DFT results

1. Ba₂Bi₂Se₅ in Ima2: r2SCAN+rVV10 volume 34.6 Å³ per atom
2. ScPdPtGa in F-43m: DFT-r2SCAN electrons per atom (filled shells, Ga 4s) 1.2, band centre from the Fermi level (filled shells, Ga 4s) -7.14 eV, electrons per atom (filled shells, Ga 4p) 2.4, band centre from the Fermi level (filled shells, Ga 4p) -3.61 eV